Simulation summary

amorphous InGaZnO4 (cooled at 270 K/ps), O atom (bonded to 1 In and 2 Zn; 3.81 Å from the defect) at interstitial H (charge -1; as a hydroxyl; nearest metals Zn at 2.4 Å, Ga at 2.4 Å, Ga at 2.5 Å, In at 2.7 Å and Zn at 2.7 Å) by HSE06 on r2SCAN geometries (remark: such values missed their lab check; a learned potential made the glass; the structure isn't a minimum in HSE06; it may ionize in a larger cell; metals trap two of the electrons, and in HSE06 such forms are almost never as stable as charge +1; the sign means little, as η is near 1) -> ¹⁷O C_Q -4.65 MHz